Calculated properties

Formula  Symmetry  Method  Remark  net spin moment [μB per atom]
HgCl  Cmcm  r²SCAN+rVV10  -  0.00
IrF₅  C222₁  r2SCAN  -  0.00
Cs₂Hg₆Te₇  P4₂nm  r²SCAN+rVV10  -  0.00
BaYMn₂O₆  Pmma  PBE  -  0.00
K13Fe4O17  P1  r²SCAN+U  the magnetic order is undecided  0.15
Li₈MgGe  R-3m  PBE  -  0.00
BiReO₄  Cmcm  r2SCAN  -  0.00
Nb₄Fe₃  P6/mmm  r2SCAN  -  0.77